crystal  space group  method  compression modulus [GPa]
UCd2P2O10  C2/m, no. 12  PBEsol+U  72